Formula	System	Functional	Remark	Ground-state spin multiplicity
gaseous CoOBr2	name: dibromooxocobalt	ωB97M-V//ωB97X-D3(BJ)	-	4
gaseous NiOBr	name: bromooxonickel	ωB97M-V//ωB97X-D3(BJ)	-	4
gaseous Ta(NtBu)F	name: (tert-butylimido)fluorotantalum	ωB97M-V//ωB97X-D3(BJ)	spin-contaminated	1
gaseous TaF3	-	ωB97M-V//PBE0-D3(BJ)	-	1
gaseous PtOCl⁻	anion of: chlorooxoplatinum	ωB97M-V//ωB97X-D3(BJ)	-	3
gaseous Rh(PH3)	name: (phosphine)rhodium	ωB97M-V//ωB97X-D3(BJ)	-	2
gaseous Ga(SiH3)2⁺	cation of: bis(silyl)gallium	ωB97M-V//ωB97X-D3(BJ)	-	1
gaseous RuBr(CO)4⁻	anion of: bromotetracarbonylruthenium	ωB97M-V//ωB97X-D3(BJ)	-	1
gaseous CoFCl2⁺	rearranged, cation of: dichlorofluorocobalt	ωB97M-V//ωB97X-D3(BJ)	-	4
gaseous SOF3⁺	cation of: trifluorooxosulfur	ωB97M-V//ωB97X-D3(BJ)	-	1
gaseous ZrOBr⁺	cation of: bromooxozirconium	ωB97M-V//ωB97X-D3(BJ)	-	1
gaseous WSCl2⁺	cation of: dichlorosulfidotungsten	ωB97M-V//ωB97X-D3(BJ)	-	2
gaseous NiMe2⁻	anion of: dimethylnickel	ωB97M-V//ωB97X-D3(BJ)	-	2
gaseous TiCp⁺	cation of: (cyclopentadienyl)titanium	ωB97M-V//ωB97X-D3(BJ)	-	3
gaseous TiCl(NMe2)	name: chloro(dimethylamido)titanium	ωB97M-V//ωB97X-D3(BJ)	-	3
gaseous Ti(CH3NCH2)(N(CH3)2)3	-	ωB97M-V//ωB97X-D3(BJ)	-	2
gaseous MoMeF3⁻	anion of: trifluoro(methyl)molybdenum	ωB97M-V//ωB97X-D3(BJ)	-	4
gaseous AuCl3	name: gold trichloride	ωB97M-V//ωB97X-D3(BJ)	-	1
gaseous FeF(CO)4⁺	cation of: tetracarbonylfluoroiron	ωB97M-V//ωB97X-D3(BJ)	a ground state's spin is unsure	5
gaseous RhCp(CO)	-	ωB97M-V//ωB97X-D3(BJ)	-	1
gaseous Te2⁺	cation of: ditellurium	ωB97M-V//ωB97X-D3(BJ)	-	2
gaseous TeH⁺	cation of: tellurium monohydride	ωB97M-V//ωB97X-D3(BJ)	-	3
gaseous Hf(MeCp)Me(OMe)⁺	cation of: methoxo(methyl)(methylcyclopentadienyl)hafnium	ωB97M-V//ωB97X-D3(BJ)	-	1
gaseous CoCl3	-	ωB97M-V//PBE0-D3(BJ)	-	5
gaseous Mn(MeCp)⁻	anion of: (methylcyclopentadienyl)manganese	ωB97M-V//ωB97X-D3(BJ)	-	6
gaseous Ir(hfac)(C2H4)⁻	anion of: (ethylene)(hexafluoroacetylacetonato)iridium	ωB97M-V//ωB97X-D3(BJ)	-	2
gaseous IrO⁻	anion of: iridium monoxide	ωB97M-V//ωB97X-D3(BJ)	-	3
gaseous MoCl4	-	ωB97M-V//PBE0-D3(BJ)	-	3
gaseous Co(acac)⁺	cation of: (acetylacetonato)cobalt	ωB97M-V//ωB97X-D3(BJ)	-	4
gaseous NiS	name: nickel monosulfide	ωB97M-V//ωB97X-D3(BJ)	-	3
gaseous VO(NH2)2⁺	cation of: diamidooxovanadium	ωB97M-V//ωB97X-D3(BJ)	-	1
gaseous Rh(acac)(C2H4)2	acac: acetylacetonato	ωB97M-V//PBE0-D3(BJ)	-	1